DFT results

1. PuRuB2 (Pnma, #62): DFT-r2SCAN density of states at the Fermi energy 0.52 per eV per atom
2. WMo3 (Pm-3n): DFT-r2SCAN density of states at the Fermi energy 0.45 per eV per atom
3. Ca8Pt2Ge (Cm, #8): DFT-r2SCAN density of states at the Fermi energy 0.48 per eV per atom
4. WNi6Zn (P4/mmm, #123): DFT-r2SCAN density of states at the Fermi energy 0.14 per eV per atom
5. Sc2Cu2Ga3 (Cmcm): DFT-r2SCAN density of states at the Fermi energy 0.50 per eV per atom
6. Ca8Mg2Ga (C2/m, #12): DFT-r2SCAN density of states at the Fermi energy 0.93 per eV per atom
7. SrPtCuIn5 (Imm2, #44): DFT-r2SCAN density of states at the Fermi energy 0.30 per eV per atom
8. La4GeSbN (Cmcm, #63): r2SCAN+rVV10 density of states at the Fermi energy 0.54 per eV per atom
9. CaRh4Ga6 (P-6m2, #187): DFT-r2SCAN density of states at the Fermi energy 0.33 per eV per atom
10. Rb2CrI6 (Fm-3m, #225): r2SCAN+U+rVV10 density of states at the Fermi energy 0.69 per eV per atom
11. ZrPdGa (P-6m2): DFT-r2SCAN density of states at the Fermi energy 0.63 per eV per atom
12. CoRu2Ir3 (P21/m, #11): DFT-r2SCAN density of states at the Fermi energy 0.81 per eV per atom
13. La5Al4Br4 (I4/mcm, #140): r2SCAN+rVV10 density of states at the Fermi energy 0.48 per eV per atom
14. Ag2PO4 (Fddd): DFT-r2SCAN density of states at the Fermi energy 0.26 per eV per atom
15. SrPtAl11 (C2/m, #12): DFT-r2SCAN density of states at the Fermi energy 0.34 per eV per atom
16. Y2CrPt3Ge4 (P-4m2): DFT-r2SCAN density of states at the Fermi energy 0.32 per eV per atom